First-principles data

We ran HSE06-D3//r2SCAN+rVV10 on SiCl4 on the (101) face of low-cristobalite SiO2 bearing 4.9 single silanol groups per nm² (adsorbed as the whole molecule, 0.61 per square nanometre) (remark: the same calculation in r2SCAN+rVV10 missed its lab check) and found that its Ead (negative values indicate attraction to the surface) is -0.49 eV.